Cu2ZnSnS4 [I-4], +2.4% biaxial strain parallel to (001), zero out-of-plane strain; DFT (PBEsol); strain energy: 11.28 meV/atom; average in-plane stress (σ_xx + σ_yy)/2 (tensile > 0): 3.666 GPa
Ga4As2BiP [I-4], +0.8% biaxial strain in the (110) plane; PET-OMat-S (machine-learned potential); strain energy: 1.283 meV/atom; average in-plane stress (σ_xx + σ_yy)/2 (tensile > 0): 0.977 GPa
PbGe8Si3 [P3m1], under +1.5% shear between [1-100] and [11-20]; LAK; strain energy: 0.906 meV/atom; stress in shear: 0.783 GPa
AgCuPS4 [I-4], -1.5% isotropic strain within the (001) plane; PET-OMAD-S (machine-learned potential); strain energy: 0.373 meV/atom; average in-plane stress (σ_xx + σ_yy)/2 (tensile > 0): -0.136 GPa
Rb2TlI3 [Immm], +1.5% biaxial strain in the (001) plane, other dimensions held; PET-OMat-S (machine-learned potential); strain energy: 1.611 meV/atom; average in-plane stress (σ_xx + σ_yy)/2 (tensile > 0): 0.330 GPa
Na2TiTeO6 [R3], -2.4% isotropic strain within the (0001) plane; DFT (PBEsol); strain energy: 12.99 meV/atom; average in-plane stress (σ_xx + σ_yy)/2 (tensile > 0): -7.087 GPa
hexagonal close-packed Ti, under +3.6% shear between [0001] and [11-20]; PET-OMAD-S (machine-learned potential); strain energy: 2.313 meV/atom; stress in shear: 1.171 GPa
InAlN2 [R-3m], +3.6% biaxial strain in the (0001) plane; PET-OMAD-S+D3(BJ) (machine-learned potential); strain energy: 41.14 meV/atom; average in-plane stress (σ_xx + σ_yy)/2 (tensile > 0): 16.29 GPa